Computed values

Ti on W's site in free-standing monolayer WSSe (Janus 2H) by r²SCAN+rVV10 => stable defect charge q (E<sub>F</sub> = midgap) -1 e
phosphorus atom replacing molybdenum in a free-standing 2H-MoS<sub>2</sub> monolayer by HSE06 => stable defect charge q (E<sub>F</sub> = midgap) 0.00 e, upper end of the range of stable charges 1 e, lower end of the range of stable charges -1 e
Nb on Mo's site beside O on Te's site in free-standing monolayer 2H-MoTe2 by rev-vdW-DF2 => stable defect charge q (E<sub>F</sub> = midgap) -1 e
O on N's site beside O on N's site in free-standing monolayer h-BN by rev-vdW-DF2 => stable defect charge q (E<sub>F</sub> = midgap) 0.00 e
ferroelectric LiTaO3 [R3c], P on O's site, with the pure elements as reservoirs by r²SCAN with HSE06 band edges (remark: an unsure finite-size correction; not checked against measurements) => q minimizing the formation energy E<sub>f</sub>(q) at E<sub>F</sub> = E<sub>g</sub>/2 above the VBM 7 e
single Cl adatom on 4% biaxially tensile-strained freestanding monolayer 2H-WS<sub>2</sub> by r²SCAN+rVV10 => stable defect charge q (E<sub>F</sub> = midgap) 0.00 e
In_S point defect in suspended monolayer 1T-SnS<sub>2</sub> by r²SCAN+rVV10 (remark: a further charge may be stable) => stable defect charge q (E<sub>F</sub> = midgap) 1 e
WSe<sub>2</sub> (2H, freestanding monolayer, 4% biaxial tension) with F in place of one Se atom by HSE06 => stable defect charge q (E<sub>F</sub> = midgap) 0.00 e, upper end of the range of stable charges 1 e, lower end of the range of stable charges 0.00 e